{"compound": "α-Al2O3", "space_group": "R-3c", "system": "Co on Al's site, charge -1, spin 3/2, about C3 symmetry, nucleus: Al with 6 O at 1.81 to 1.98 Å, 3.57 Å from the atom with the most spin, mean of 3 alike", "method": "HSE06", "remark": "the isotropic part lacks core polarization", "isotropic ²⁷Al HFCC [MHz]": 0.54, "axial part b of the aluminum-27 hyperfine interaction (A∥ = A_iso + 2b) [MHz]": 0.43}
{"compound": "wurtzite AlN", "space_group": "P63mc", "system": "Ge on Al's site next to O on N's site, charge -1, spin 1/2, about C1 symmetry, nucleus: Al with 4 N at 1.87 to 1.90 Å, 5.04 Å from the atom with the most spin", "method": "HSE06", "remark": "this charge is never the stable one; the isotropic part lacks core polarization", "isotropic ²⁷Al HFCC [MHz]": 16.7, "axial part b of the aluminum-27 hyperfine interaction (A∥ = A_iso + 2b) [MHz]": 1.07}